crystal & symmetry & method & remark & result \\
\hline
tetragonal ordered In$_{0.2}$Al$_{0.8}$P & I-4 & r2SCAN meta-GGA & - & hole mass (harmonic mean over directions) 0.342 m_e \\
tetragonal Ga$_4$NiCo$_3$Ge$_4$ & I-42m & PET-OMat-S (machine-learned potential) & not the ground state & transverse speed of sound in a polycrystal 2.707 km/s; elastic Debye temperature 367.2 K \\